Compound	Symmetry	Functional	Electron effective mass [m_e]
Ca2GeI6	R-3m	rVV10	0.36
PbZn3TeSe3	Pm	DFT-PBEsol	0.28
LiBaScAs2	I-4m2	DFT (LDA)	0.29
LiY2O3H	Immm	PBEsol+U	0.50
Cd3Zn2Se2S2Te	Imm2	DFT-PBEsol	0.08
SrSe3	Pc	DFT-PBEsol	0.14
Al5PAsSb3	R3m	DFT-PBEsol	0.13
RbNa2CuO2	I4/mmm	optB88-vdW	0.69
Mg2Zn4Se5Te	P3	DFT-HSE06	0.15
NaInSeTe	I2_12_12_1	DFT-r2SCAN	0.23
LiAg3TiSe3S	R3m	DFT-PBEsol	1.56
Zn2Al2O5	Ima2	DFT-PBEsol	0.31